DFT results

Compound; Symmetry; observed; Method; Remark; Result
Fe6AgSn4; R-3m, No. 166; -; LDA; -; "density of states within about 0.4 eV of the Fermi energy 0.798 states/eV per atom; spin polarization near the Fermi level -36.85 %; largest single-site spin moment (m_max) 2.003 μB"
GeSe; P6_3/mmc, No. 194; -; LDA; doubtful: it includes the strain energy of another functional's geometry; total energy with respect to the Pnma structure 55.80 meV atom⁻¹
Ta2NbCo9; P-3m1; -; RPBE; -; density of states within about 0.4 eV of the Fermi energy 1.047 states/eV per atom
LaMn4Al8; I4/mmm, No. 139; a = 9.02, c = 5.16 Å (ThMn12 type); PBEsol; -; "lattice parameter along the a axis 8.839 Å; unit-cell parameter c 5.134 Å; ρ_calc 4.756 g/cm³; mean NN distance 2.634 Å; minimum distance from La to its nearest neighbors 3.015 Å; longest La bond length in the first coordination shell 3.379 Å"